First-principles data

B19 TiPd [Pmma], (011) surface by DFT-r2SCAN → surface energy 1.81 J m⁻²
Pt$_8$Cd [No. 139], (211) slab by DFT-r2SCAN → surface energy 1.72 J m⁻²
HfGe$_{11}$N$_{16}$ [No. 6], (10$\bar{2}$) slab by DFT-r2SCAN (remark: may be polar) → surface energy 1.58 J m⁻²
Ag$_{16}$PbMg$_7$Ge$_8$O$_{32}$ [No. 82], (110) slab by DFT-r2SCAN → surface energy 0.98 J m⁻²
Cs$_3$PdBr$_5$ [No. 127], (310) slab by r2SCAN+rVV10 → surface energy 0.24 J m⁻²
HgGeSb$_2$ [No. 122], (102) slab by r2SCAN+rVV10 → surface energy 0.52 J m⁻²
GeSbTe$_3$ [No. 160], (01$\bar{1}$8) slab by r2SCAN+rVV10 → surface energy 0.34 J m⁻²
HfZr2N4 [Cmc21], (011) surface by DFT-r2SCAN → surface energy 1.94 J m⁻²